DFT results

Within PBE+D3(BJ), InGaO3 [R-3] (+1.6% biaxial strain in the (0001) plane) is found to have a hole mass (harmonic mean over directions) of 1.903 m_e.